According to harmonic transition-state theory on RPBE//rev-vdW-DF2, the dissociation of adsorbed CH2CCCHCHC into adsorbed CHCCCHCHC and H on Ir(211) has a log10(k1/s⁻¹), forward step, T = 200 °C of 7.4, a log10(k1/s⁻¹), forward step, T = 300 °C of 8.6, a log10(k1/s⁻¹), forward step, T = 400 °C of 9.4 and a common logarithm of the rate constant of the back reaction in s⁻¹ per site, at 300 °C and unit coverages of 4.2.

At the harmonic transition-state theory on RPBE//rev-vdW-DF2 level, CHC(CF3)O* + O* → CC(CF3)O* + OH* on Ru(0001) shows a log10 of the forward rate constant in s⁻¹ at 200 °C, per site at unit coverages of -2.3, a log10 of the forward rate constant in s⁻¹ at 300 °C, per site at unit coverages of 0.5, a log10 of the forward rate constant in s⁻¹ at 400 °C, per site at unit coverages of 2.4 and a common logarithm of the rate constant of the back reaction in s⁻¹ per site, at 300 °C and unit coverages of 4.8.

According to harmonic transition-state theory on RPBE//rev-vdW-DF2, the reaction cyclo[C(CH3)CH2CH2CH2CH2]* → cyclo[C(CH3)CH2CH2CH2CH]* + H* on Rh(111) has a log10(k1/s⁻¹), forward step, T = 200 °C of 11.5, a log10(k1/s⁻¹), forward step, T = 300 °C of 11.7, a log10(k1/s⁻¹), forward step, T = 400 °C of 11.9 and a common logarithm of the rate constant of the back reaction in s⁻¹ per site, at 300 °C and unit coverages of 6.8.

At the harmonic transition-state theory on RPBE//rev-vdW-DF2 level, B–N bond scission of BN* to B* + N* over Mo(110) shows a log10(k1/s⁻¹), forward step, T = 200 °C of -0.3, a log10(k1/s⁻¹), forward step, T = 300 °C of 2.0, a log10(k1/s⁻¹), forward step, T = 400 °C of 3.7 and a common logarithm of the rate constant of the back reaction in s⁻¹ per site, at 300 °C and unit coverages of 5.0.

At the harmonic transition-state theory on rev-vdW-DF2 level, the dissociation of adsorbed HCHO into adsorbed CH2 and O on Co(0001) (remark: this method missed its lab check on barriers) shows a log10(k1/s⁻¹), forward step, T = 200 °C of 6.4, a log10(k1/s⁻¹), forward step, T = 300 °C of 7.6, a log10(k1/s⁻¹), forward step, T = 400 °C of 8.4, a common logarithm of the rate constant of the back reaction in s⁻¹ per site, at 300 °C and unit coverages of 0.7 and a log₁₀ of the surface reaction probability per collision from the gas phase at 300 °C of -0.4.

At the harmonic transition-state theory on RPBE//rev-vdW-DF2 level, the reaction CH3O* → CH3* + O* on Ru/Si-terminated CsCl-type RuSi(110) (remark: the program warned about an electronic state) shows a log10(k1/s⁻¹), forward step, T = 200 °C of -5.1, a log10(k1/s⁻¹), forward step, T = 300 °C of -1.9, a log10(k1/s⁻¹), forward step, T = 400 °C of 0.4 and a common logarithm of the rate constant of the back reaction in s⁻¹ per site, at 300 °C and unit coverages of -1.0.

According to harmonic transition-state theory on rev-vdW-DF2, CH3* → CH2* + H* on C49 TiSi2(021) (Si-terminated, a < c < b setting) (remark: this method missed its lab check on barriers) has a log10(k1/s⁻¹), forward step, T = 200 °C of 4.4, a log10(k1/s⁻¹), forward step, T = 300 °C of 5.9, a log10(k1/s⁻¹), forward step, T = 400 °C of 6.9 and a common logarithm of the rate constant of the back reaction in s⁻¹ per site, at 300 °C and unit coverages of 8.8.

According to harmonic transition-state theory on optB88-vdW//rev-vdW-DF2, the reaction SiCl* → Cl* + Si* on Mo/Si-terminated tetragonal MoSi2(110) (remark: the same calculation in rev-vdW-DF2 missed its lab check on barriers; an earlier saddle may be higher) has a log10(k1/s⁻¹), forward step, T = 200 °C of 12.1, a log10(k1/s⁻¹), forward step, T = 300 °C of 12.1, a log10(k1/s⁻¹), forward step, T = 400 °C of 12.2 and a common logarithm of the rate constant of the back reaction in s⁻¹ per site, at 300 °C and unit coverages of 8.4.

According to harmonic transition-state theory on RPBE//rev-vdW-DF2, the reaction CH3CC* → CH2CC* + H* on Al-terminated Al3Ta(110) has a log10(k1/s⁻¹), forward step, T = 200 °C of -2.6, a log10(k1/s⁻¹), forward step, T = 300 °C of 0.0, a log10(k1/s⁻¹), forward step, T = 400 °C of 1.9 and a common logarithm of the rate constant of the back reaction in s⁻¹ per site, at 300 °C and unit coverages of 5.7.

At the harmonic transition-state theory on RPBE//rev-vdW-DF2 level, surface decomposition of SiClI* to SiI* + Cl* on the Si termination of NbSi2(10-12) shows a log10(k1/s⁻¹), forward step, T = 200 °C of 8.3, a log10(k1/s⁻¹), forward step, T = 300 °C of 9.0 and a log10(k1/s⁻¹), forward step, T = 400 °C of 9.5.